According to PBE+D3(BJ), AgCl (F-43m) (remark: doubtful: it includes the strain energy of another functional's geometry) has an energy relative to the rocksalt structure of 54.01 meV/atom. According to PBE+D3, B2 LiCl has an energy relative to the rocksalt structure of 286.7 meV/atom.